When Ru substituting for Ga in delafossite CuGaO2 [R-3m] (14.3% Ru) is calculated with mBJ, the M_tot per cell is 1 μB and the maximum spin magnetic moment on a single atom is 0.829 μB.
We ran r2SCAN on a neutral Sc-on-Ga antisite (site 1 of 3) in Sc6InGa5 [Immm] (24-atom cell, from the pure elements) and found that its defect formation energy is 0.82 eV.
We ran HSE06 on Zn substituting for Pt (site 1 of 3) in Ba2Pt4Ga3Sb [C222] (1 in 12) and found that its DOS within ~0.4 eV of EF is 0.322 states/eV per atom.
When Mg2NiAl3 [P6_3/mmc] is calculated with r2SCAN, the DOS within ~0.4 eV of EF is 0.292 states/eV per atom.
We ran PBEsol on a (101) slab of Ta3WRu2 (approximately 9 Å thick, {310} in cubic notation, with cobalt replacing the outermost ruthenium) and found that its magnetic moment per atom is 0.04 Bohr magnetons per atom.
When MnCo2Se6 [C2/m] is calculated with LDA, the E_f is -0.37 eV/atom.
When a substitutional Au impurity at the Pt site in a sheet of PtPdTe3S (1 out of 4) is calculated with rVV10, the DOS within ~0.4 eV of EF is 0.526 states/eV per atom.
When the RhCo (110) surface [I4_1/amd] (6.4 Å slab) is calculated with PBEsol, the work function φ is 4.65 eV.
When a 2D slab of AsO2 (arsenic dioxide) is calculated with PBEsol, the VBM depth below vacuum is 8.61 eV.
When ZnCuSn2O6 [R3] is calculated with LDA, the DOS within ~0.4 eV of EF is 0.302 states/eV per atom, the spin polarisation in the vicinity of the Fermi level is -69.69 % and the maximum spin magnetic moment on a single atom is 0.588 μB.
When the VHfTaC3 (100) surface [I4mm] (6.3 Å slab) is calculated with r2SCAN, the nearest-neighbor distance averaged over all atoms is 2.076 Å, the separation of the film's two opposite outermost atomic planes is 4.810 Å and the smallest interatomic separation is 1.988 Å.
When the Mn2ZnC (11-20) surface [R-3m] (5.6 Å slab) is calculated with HSE06 (remark: doubtful), the work function φ is 3.99 eV.
We ran LDA on Tl2TeCl4Br2 [I4/m] and found that its calculated energy gap is 2.35 eV.
When a neutral O interstitial in Cs2KCdF6 [C2/m] (30-atom cell, from the pure elements) is calculated with GAM (remark: doubtful: it includes the strain energy of another functional's geometry), the defect formation energy is 2.43 eV.
We ran Hartree-Fock on a substitutional Pb impurity at the Li site in α-lithium magnesium nitride [F-43m] (1 out of 16) and found that its calculated gap between the highest occupied and lowest unoccupied levels is 0.000 eV.
We ran PBEsol+SOC on ZrMoO4 [I4_1/amd] and found that its hole conductivity effective mass (directional harmonic mean) is 1.964 m₀, its maximum spin magnetic moment on a single atom is 1.720 μB and its maximum absolute m_orb over all atomic sites is 0.076 μB.